According to rev-vdW-DF2, the solid phase of IrF6 (4 formula units per primitive unit cell of the Pnma molecular crystal) (remark: this method missed its lab check on differences between like compounds; probably too high, as the crystal has no thermal expansion or disorder) has a molar sublimation entropy Δ_subS_m(298 K, 1 bar) of 149 J/(mol K). According to HSE, free-standing monolayer 2H-WSe2 (remark: such values missed their lab check) has a vacuum-referenced valence band maximum of -5.47 eV. According to HSE06 ΔSCF, a Ga atom (bonded to 4 N at 1.95 Å; 5.9 Å into the GaN from the interface at the Ga face (0001) of GaN) in a stack of SiO2/GaN (polar faces) (remark: atoms' shifts narrowly missed their lab check; one small model of the interface) has a Ga 2p binding energy shift relative to the average inside the GaN layer of 0.00 eV. According to optB88-vdW//r2SCAN+rVV10, HfCl4 adsorbed on a full inhibitor layer of acetylacetone (enol) (bound by Hacac + NH2* → C5H7O2* + NH3; 3.4 per nm²) on a-Si3N4 with an areal density of 4.3 per nm² for NH2 and 4.3 per nm² for NH (surface cell area 1.16 nm²) (remark: not checked against measurements; one patch of a glass that a learned potential made; the slab has a lower form) has an adsorption energy for molecular (undissociated) adsorption, negative if favorable of -1.44 eV.